Pd5Au2O8 (P2_1/c) was studied in r2SCAN, where its formation energy equals -0.4 eV per atom.
Within r2SCAN, Cs2NaNi3RhTe6 (R-3m) is found to have a formation energy of -0.6 eV per atom.
Y3Ta3NiOsIr4Sb6 (Pmm2) was studied in r2SCAN, where its formation energy equals -0.8 eV per atom.
Within r2SCAN, Ni2Be2P (I4mm) is found to have a formation energy of -0.3 eV per atom.
HgZnBe2Te4 (I-4) was studied in r²SCAN+rVV10, where its formation energy equals -0.4 eV per atom.
Within r2SCAN, Zn3Al (P-6m2) is found to have a formation energy of 0.1 eV per atom.
Within HSE06, CsPaO3 (Pm-3m) is found to have a formation energy of -3.2 eV per atom.
ZnTaNbO6 (Pbcn) was studied in HSE06, where its formation energy equals -2.6 eV per atom.
Within r²SCAN+rVV10, TlLaW2O8 (I-4) is found to have a formation energy of -2.6 eV per atom.
Mg2NbO2F3 (Pnma) was studied in r2SCAN, where its formation energy equals -3.3 eV per atom.
Within r2SCAN, Lu3ZrN4 (P6_3/mmc) is found to have a formation energy of -2.0 eV per atom.
ScTi3Zn4 (Im-3m) was studied in PBEsol, where its formation energy equals -0.2 eV per atom.
(S2)(AsCl3) (P-1) was studied in rev-vdW-DF2, where its formation energy equals -0.5 eV per atom.
Within r2SCAN, SiC (P6_3) is found to have a formation energy of -0.3 eV per atom. Measurements on SiC (phase not stated) find a formation enthalpy of -65 kJ/mol (298 K).
HfZrAl5Si (Pmm2) was studied in r2SCAN, where its formation energy equals -0.5 eV per atom.
Within r2SCAN, Cu6Mn2S5 (Cc) is found to have a formation energy of -0.5 eV per atom.